At the r2SCAN level, monoclinic CuAuF<sub>6</sub> in P2<sub>1</sub>/c shows a K/G of 1.18, a longitudinal elastic wave velocity (v<sub>l</sub>) of 3.21 km s⁻¹, a transverse wave speed c<sub>T</sub> of 2.03 km s⁻¹, a mean sound speed of 2.23 km s⁻¹, a Θ<sub>D</sub> of 279 K and a minimum phonon thermal conductivity of 0.71 W/mK.

At the r2SCAN level, tetragonal NbW<sub>4</sub>Si<sub>10</sub> in I4/mmm shows a NN Si–Si separation of 2.58 Å, a first-neighbor distance r(W–Si) of 2.60 Å and a first-neighbor distance r(Nb–Si) of 2.66 Å.

At the HSE06 level, CsVH2Cl8 in C2/m shows a computed lowest direct bandgap of 1.83 eV and a computed E<sub>g</sub>^SOC of 1.81 eV.

According to r2SCAN+rVV10, β-thallium(I) tellurite has a computed energy gap of 2.60 eV.